Computed values

With HSE06, we obtain for substitutional nitrogen complexed with substitutional gallium (N(Si)–Ga(Si)) in diamond cubic Si (ground-state configuration in each charge state) a formation energy change ΔE_form of the defect in charge state 0 for a -1.5% hydrostatic change in cell volume of -195 meV, a formation energy change ΔE_form of the defect in charge state 0 for a +1.5% hydrostatic change in cell volume of 154 meV, a change in defect formation energy at +2% biaxial strain in the (001) plane, most favorable orientation, charge state 0 of 232 meV, a formation enthalpy change of the defect in charge state 0 with uniaxial loading along [110] to -1% strain, preferred orientation of -92 meV and a formation enthalpy change of the defect in charge state 0 with uniaxial loading along [110] to +1% strain, preferred orientation of 29 meV.
Calculations on Rh on Al's site in alpha-Al2O3 (R-3c) (in its lowest form at each charge) with HSE06 (remark: the supercell may bias an open shell's anisotropy; not checked against measurements) yield a hydrostatic strain-induced shift in formation energy for charge state q = -1 at ΔV/V = -1.5%, with EF at the valence band maximum of 229 meV, a hydrostatic strain-induced shift in formation energy for charge state q = -1 at ΔV/V = +1.5%, with EF at the valence band maximum of -223 meV, a ΔE_form (-2% biaxial strain, (001) plane, q = -1, EF at VBM) of 401 meV, a ΔE_form (+2% biaxial strain, (001) plane, q = -1, EF at VBM) of -639 meV, a ΔE_form (-1% strain, uniaxial stress ∥ [100], q = -1, EF at VBM, most stable orientation) of 41 meV and a ΔE_form (+1% strain, uniaxial stress ∥ [100], q = -1, EF at VBM, most stable orientation) of -141 meV.
With HSE06, we obtain for nitrogen at the oxygen position (N(O)) in m-HfO2 (ground-state configuration in each charge state) (remark: the supercell may bias an open shell's anisotropy; not checked against measurements) a hydrostatic strain-induced shift in formation energy for charge state q = +4 at ΔV/V = -1.5%, with EF at the valence band maximum of 166 meV, a hydrostatic strain-induced shift in formation energy for charge state q = +4 at ΔV/V = +1.5%, with EF at the valence band maximum of -197 meV, a ΔE_form (-2% biaxial strain, (001) plane, q = +4, EF at VBM) of -177 meV, a ΔE_form (+2% biaxial strain, (001) plane, q = +4, EF at VBM) of -158 meV, a change in defect formation energy at -1% strain under uniaxial stress along [100], charge state +4, Fermi level at the VBM of -9 meV and a change in defect formation energy at +1% strain under uniaxial stress along [100], charge state +4, Fermi level at the VBM of 2 meV.
Calculations on hydrogen at an interstitial site complexed with boron at the silicon position (H(i)–B(Si)) in 4H-CSi (No. 186) (ground-state configuration in each charge state) with HSE06 (remark: not checked against measurements) yield a hydrostatic strain-induced shift in formation energy for charge state q = -1 at ΔV/V = -1.5%, with EF at the valence band maximum of -12 meV, a hydrostatic strain-induced shift in formation energy for charge state q = -1 at ΔV/V = +1.5%, with EF at the valence band maximum of 8 meV, a ΔE_form (+2% biaxial strain, (001) plane, q = -1, EF at VBM) of 233 meV, a change in defect formation energy at -1% strain under uniaxial stress along [100], charge state -1, Fermi level at the VBM of -140 meV and a change in defect formation energy at +1% strain under uniaxial stress along [100], charge state -1, Fermi level at the VBM of 30 meV.
With HSE06, we obtain for W on In's site next to interstitial O in InGaZnO4 (P2/m) (with its cations ordered, in its lowest form at each charge) (remark: not checked against measurements) a hydrostatic strain-induced shift in formation energy for charge state q = +1 at ΔV/V = -1.5%, with EF at the valence band maximum of 149 meV, a hydrostatic strain-induced shift in formation energy for charge state q = +1 at ΔV/V = +1.5%, with EF at the valence band maximum of -162 meV, a ΔE_form (-2% biaxial strain, (001) plane, q = +1, EF at VBM) of -83 meV, a ΔE_form (+2% biaxial strain, (001) plane, q = +1, EF at VBM) of 140 meV, a change in defect formation energy at -1% strain under uniaxial stress along [100], charge state +1, Fermi level at the VBM of 56 meV and a change in defect formation energy at +1% strain under uniaxial stress along [100], charge state +1, Fermi level at the VBM of -56 meV.
With HSE06, we obtain for hydrogen at an interstitial site complexed with magnesium at the aluminum position (H(i)–Mg(Al)) in wurtzite AlN (No. 186) (ground-state configuration in each charge state) (remark: the pair may not be bound; not checked against measurements) a hydrostatic strain-induced shift in formation energy for charge state q = -2 at ΔV/V = -1.5%, with EF at the valence band maximum of 184 meV, a hydrostatic strain-induced shift in formation energy for charge state q = -2 at ΔV/V = +1.5%, with EF at the valence band maximum of -186 meV, a ΔE_form (-2% biaxial strain, (001) plane, q = -2, EF at VBM) of 658 meV, a ΔE_form (+2% biaxial strain, (001) plane, q = -2, EF at VBM) of -725 meV, a ΔE_form (-1% strain, uniaxial stress ∥ [100], q = -2, EF at VBM, most stable orientation) of 127 meV and a ΔE_form (+1% strain, uniaxial stress ∥ [100], q = -2, EF at VBM, most stable orientation) of -135 meV.
With HSE06, we obtain for interstitial Ti in β-Si3N4 (P63/m) (in its lowest form at each charge) (remark: the supercell may bias an open shell's anisotropy; not checked against measurements) a hydrostatic strain-induced shift in formation energy for charge state q = +2 at ΔV/V = -1.5%, with EF at the valence band maximum of 66 meV, a hydrostatic strain-induced shift in formation energy for charge state q = +2 at ΔV/V = +1.5%, with EF at the valence band maximum of -63 meV, a ΔE_form (-2% biaxial strain, (001) plane, q = +2, EF at VBM) of 238 meV, a ΔE_form (+2% biaxial strain, (001) plane, q = +2, EF at VBM) of -187 meV, a change in defect formation energy at -1% strain under uniaxial stress along [100], charge state +2, Fermi level at the VBM of 44 meV and a change in defect formation energy at +1% strain under uniaxial stress along [100], charge state +2, Fermi level at the VBM of -19 meV.